When InAuMg6 [P-6m2, No. 187] is calculated with r2SCAN meta-GGA, the colour CIELAB (L*) is 90, the colour CIELAB (a*) is 0.00, the colour CIELAB (b*) is -2 and the colour CIELAB (C*) is 2.
When Al2W3V3 [Pmm2, No. 25] is calculated with r2SCAN meta-GGA, the mean Bader basin volume (V) is 11.8 Å³, the mean Bader basin volume (W) is 21.3 Å³ and the mean Bader basin volume (Al) is 8.6 Å³.
We ran r2SCAN meta-GGA on Ga6Ru5 [Immm, No. 71] and found that its colour CIELAB (L*) is 77, its colour CIELAB (a*) is 4, its colour CIELAB (b*) is 11 and its colour CIELAB (C*) is 12.
We ran r2SCAN meta-GGA on Nb2Ba6O11 [P1, No. 1] and found that its elastic constant (C11) is 121 GPa, its elastic constant (C12) is 61.8 GPa, its elastic constant (C13) is 60.6 GPa, its elastic constant (C22) is 132 GPa, its elastic constant (C23) is 64.9 GPa and its elastic constant (C33) is 165 GPa.